Computed values

crystal & space group & system & method & remark & mean Fermi velocity [×10⁵ m/s] \\
\hline
1212-type TlSr2CaCu2O7 & - & DFT-r2SCAN optimised crystal structure & LAK & - & 4.99 \\
CaBe2Ge2 & P4/nmm & DFT-r2SCAN optimised crystal structure & r2SCAN & - & 12.4 \\
LaNiSi & I4_1md & DFT-r2SCAN optimised crystal structure & PBEsol & - & 2.97 \\
tetragonal BaNi2P4 & - & DFT-r2SCAN optimised crystal structure & PBEsol & - & 5.12 \\
Hf5Sn4 & P63/mcm & r2SCAN structure & r2SCAN with spin–orbit coupling & - & 4.12 \\
Cu3Ti-type Cu3Sn & - & crystal structure from r2SCAN, cell edges a, c, b in order of increasing length & HSE06 & - & 13.0 \\
BiPdTe & P2_13 & DFT-r2SCAN optimised crystal structure & r2SCAN with spin–orbit coupling & without dispersion, so weakly bound layers or chains may lie too far apart & 4.62 \\
SrNi2P4 & Fddd & structure optimized with r2SCAN, axes chosen so that c > b > a & r2SCAN with spin–orbit coupling & - & 4.14 \\
NaAuSn & Pnma & DFT-r2SCAN optimised structure, b_0 < a_0 < c_0 & r2SCAN & - & 8.24 \\
RhSn2 & Cmce & crystal structure from r²SCAN, cell edges b, c, a in order of increasing length & HSE06 & - & 7.82 \\
C14 Laves phase Li2Ca & P63/mmc & r2SCAN structure & HSE06 & - & 8.09 \\
CaPtCd & Pnma & DFT-r2SCAN optimised structure, b_0 < a_0 < c_0 & LAK & - & 7.29 \\
BaTaSe3 & P6_3/mmc & DFT-r2SCAN optimised crystal structure & LAK & without dispersion, so weakly bound layers or chains may lie too far apart & 5.55 \\
Ba2NiSi3 & P-62m & r2SCAN structure & r2SCAN & - & 4.46 \\
LuRuB4 & Pbam & r2SCAN structure, axes c < a < b & LAK & - & 5.10 \\
Hf5GaSn3 & P6_3/mcm & DFT-r2SCAN optimised crystal structure & PBEsol & - & 3.71 \\